Calculated properties

compound & space group & functional & result \\
\hline
C5H5ClCuN3O2 & P21/c & r2SCAN+rVV10 & calculated bandgap 0.66 eV \\
NbBr3F6 & P-1 & r2SCAN+rVV10 & first-neighbor distance r(Nb–F) 1.87 angstrom; NN Br–Br separation 2.31 angstrom \\
La2Co2Br & P-6m2 & r²SCAN & reflectance dip wavelength 700 nm; minimum reflectance of the dip 36 % \\
FrTbO2 & P63/mmc & r²SCAN & formation energy per atom -2.79 eV per atom \\